formula  theory  remark  log10 of the rate constant of the forward reaction in s⁻¹ at 200 °C  log10 of the rate constant of the forward reaction in s⁻¹ at 300 °C  log10 of the rate constant of the forward reaction in s⁻¹ at 400 °C  log10 of the backward rate constant in site⁻¹ s⁻¹ at 300 °C and unit coverages
CF3C(O)O(ads) → CF3CO(ads) + O(ads) on the Ir(100) surface  harmonic transition-state theory on rev-vdW-DF2  this method missed its lab check on barriers  7.3  8.1  8.8  6.6